Computed values

- cubic MgAg2Al in Fm-3m, neutral Mg vacancy (V_Mg), 32-atom cell, from the pure elements: MACE-MPA-0 (machine-learned potential) formation energy 0.92 eV
- NbW3 in Cmmm, neutral W-on-Nb antisite, 36-atom cell, W-rich: DFT-PBEsol formation energy -0.19 eV
- tetragonal Ag2InSn in P4/mmm, neutral Sn vacancy (V_Sn), 32-atom cell, from the pure elements: PET-OMat-S (machine-learned potential) formation energy 0.17 eV
- rhombohedral ordered Hf0.8Ti0.2C in R-3m, neutral Ti vacancy (V_Ti), 40-atom cell, from the pure elements: vdW-DF-C09 (remark: doubtful: it includes the strain energy of another functional's geometry) formation energy 9.48 eV
- montroydite (HgO) in Pnma, neutral O vacancy, 32-atom cell, Hg-rich: PBE+D3(BJ) formation energy 0.49 eV
- Ni2MnIn in Fm-3m, neutral Mn vacancy, 32-atom cell, from the pure elements: DFT-PBEsol formation energy 1.46 eV
- hexagonal ordered Hf0.75Zr0.25NbN2 in P-6m2, neutral Hf on the Nb site (Hf_Nb) (site 2 of 2), 32-atom cell, from the pure elements: MACE-MPA-0 (machine-learned potential) formation energy -1.48 eV
- W3GeSi5 in Fmm2, neutral Si vacancy (next to 3 Ge, 2 Si and 5 W), 27-atom cell, from the pure elements: DFT-r2SCAN formation energy 2.12 eV
- tetragonal Cs4LiFeBr8 in P4/mmm, neutral Cs vacancy (V_Cs), 28-atom cell, from the pure elements: WC (remark: doubtful: it includes the strain energy of another functional's geometry) formation energy 4.79 eV
- rhombohedral CdZrN2 in R-3m, neutral Cd vacancy (V_Cd), 28-atom cell, from the pure elements: DFT-PBE (remark: doubtful: it includes the strain energy of another functional's geometry) formation energy 2.18 eV
- SnC in P63mc, neutral Sn vacancy (site 1 of 3), 36-atom cell, Sn-rich: PET-OMat-S+D3(BJ) (machine-learned potential) formation energy 6.46 eV
- trigonal ordered MoS0.5Se1.5 in P3m1, neutral S vacancy (V_S), 24-atom cell, from the pure elements: PBE+D3(BJ) formation energy 3.61 eV
- PtS in P42/mmc, neutral S vacancy, under -0.75% of biaxial strain in the (001) plane, 32-atom cell, S-rich: DFT-PBE (remark: doubtful: it includes the strain energy of another functional's geometry) formation energy 2.90 eV
- trigonal TaWSSe3 in P3m1, neutral S vacancy (V_S), 24-atom cell, from the pure elements: PET-OMAD-S (machine-learned potential) (remark: doubtful: it includes the strain energy of another functional's geometry) formation energy 3.31 eV
- monoclinic ordered In0.5Ga1.5O3 in Cm, neutral Ga vacancy (V_Ga) (site 1 of 3), 30-atom cell, from the pure elements: PBEsol+D3 (remark: doubtful: it includes the strain energy of another functional's geometry) formation energy 9.03 eV
- tetragonal Hf2TaC3 in I4/mmm, neutral Ta vacancy (V_Ta), 30-atom cell, from the pure elements: SevenNet-l3i5 (machine-learned potential) formation energy 5.76 eV